DFT results

ordinary bond between two As atoms in the near-interface region of Al₂O₃ on (001)-oriented, As-terminated GaAs, 1.0 Å into the GaAs from interface 1, the upper As-terminated (001) face of GaAs against Al2O3, total charge 0, reaction: among the atoms of As-As + HF, a step that breaks As-H and forms As-H
functional: HSE06
remark: one path at one site in one model; a more direct path may be much lower; not checked against measurements
energy of the transition state relative to the neutral site alone and HF in the gas: -0.17 eV